Computed values

| formula | space group | method | remark | mean distance from the Cl site to its first shell of neighbours [Å] |
|---|---|---|---|---|
| C₁₂Cl₈N₄O₂ | C2/m, no. 12 | r2SCAN+D3(BJ) | - | 1.695 |
| C₅Cl₃BrOS | P2₁/c, no. 14 | HSE06+D3 | - | 1.701 |
| PbRb₂Cl₄ | C2/m, no. 12 | r²SCAN | - | 2.901 |
| Cl | P2₁/c, no. 14 | rev-vdW-DF2 | - | 2.058 |
| C₃H₃ClN₂O₃ | P2₁/m, no. 11 | HSE06+D3 | - | 1.664 |
| TaSrCl₇ | P2₁/m, no. 11 | r²SCAN | - | 2.464 |
| HgMnCl6 | C2/m | r2SCAN+rVV10 | - | 2.281 |
| C28Cl14O6 | P21/c | rVV10 | - | 1.726 |
| hexachlorobenzene (C₆Cl₆) | - | HSE06+D3 | - | 1.697 |
| Cd₂SrCl₆ | C2/m, no. 12 | HSE06 | doubtful: the result may have an error that comes from the set-up or the analysis | 2.874 |
| C5H4Cl2OS2 | C2/c | r2SCAN+D3(BJ) | - | 1.821 |